First-principles data

According to r2SCAN, ZnPd<sub>2</sub>Sc (space group P4/mmm, tetragonal) (remark: without LO-TO splitting) has a highest phonon wavenumber at q = 0 (without LO–TO splitting) of 230 1/cm. According to r2SCAN, SrHfV2O8 (space group C2/m) has a cell volume per atom of 15.3 A^3/atom. At the r2SCAN+D3(BJ) level, Pd<sub>3</sub>Na<sub>2</sub>Se<sub>4</sub> (space group Fmmm, orthorhombic) shows an E<sub>f</sub> of -0.65 eV/atom. According to SCAN+rVV10, TaNb2Te6H3 (space group Cm) (remark: doubtful) has an effective mass of electrons of 0.43 m_0. According to PBEsol, RhCuNb<sub>2</sub> (space group C2/m, monoclinic) has a density of electronic states g(E) within roughly 0.4 eV on either side of the Fermi level of 0.766 states/eV per atom, a maximum zone-centre phonon frequency ω<sub>max</sub> of the modelled cell of 272.7 1/cm and a mixing energy relative to NbRh and NbCu in the P2/m structure of -25.68 meV/atom. According to SevenNet-0 (machine-learned potential), YScInAl (space group P4mm) has a cell volume per atom of 23.0 A^3/atom. At the MS1 level, AgTeF6 (space group Fm-3m) shows a density of electronic states g(E) within roughly 0.2 eV on either side of the Fermi level of 0.165 states/eV per atom. At the HSE06 level, InCu<sub>5</sub> (space group P-62m, hexagonal) shows an E<sub>f</sub> of -0.02 eV/atom. According to HSE06, ZnPbSn<sub>2</sub>SeTe<sub>3</sub> (space group Amm2, orthorhombic) has a cell volume per atom of 31.4 A^3/atom. According to PBEsol, Ba2SrIn3Sn3H3 (space group R3) has an E<sub>f</sub> of -0.49 eV/atom. At the PET-OMat-S (machine-learned potential) level, Bi2Ti4O11 (space group C2/m) (+1% biaxial strain in the (001) plane) (remark: without LO-TO splitting) shows a highest phonon wavenumber at q = 0 (without LO–TO splitting) of 849 1/cm. At the LDA level, In<sub>2</sub>NiPd (space group Fm-3m, cubic) shows a density of electronic states g(E) within roughly 0.2 eV on either side of the Fermi level of 0.374 states/eV per atom and an avg. Fermi velocity v<sub>F</sub> of 9.140 10⁵ m/s. At the r2SCAN level, Ge<sub>5</sub>Sn<sub>3</sub> (space group R3m, rhombohedral) (remark: without LO-TO splitting) shows a highest phonon wavenumber at q = 0 (without LO–TO splitting) of 260 1/cm. According to r2SCAN, AgCuB<sub>2</sub>S<sub>2</sub>Se<sub>2</sub> (space group C2, monoclinic) has a direction-averaged hole mass m<sub>h</sub> (harmonic mean) of 0.811 m_0, a maximum zone-centre phonon frequency ω<sub>max</sub> of the modelled cell of 640.6 1/cm and a mixing energy relative to CuBSSe and AgBSSe in the I212121 structure of 31.50 meV/atom. At the PET-OMAD-S (machine-learned potential) level, In<sub>4</sub>ZnN<sub>4</sub>S (space group R3m, rhombohedral) (+2% biaxial strain in the (0001) plane) shows a lowest zone-center optical phonon frequency (negative if imaginary) of 43.28 1/cm. According to r2SCAN+SOC, AgInSTe (space group Cc) has an effective mass of electrons of 0.09 m_0.